EtCOOH adsorbed on Co(0001), with a full layer of H in fcc hollows, coverage 1.19 per nm², intact by r²SCAN+rVV10 -> shortest nonbonded distance from adsorbate O to surface Co 3.40 Å